DFT results

Task: estimate the OFR2 result for C6H8N2O2 in P21/c (under 2 GPa pressure).
Answer: electron effective mass 2.38 m₀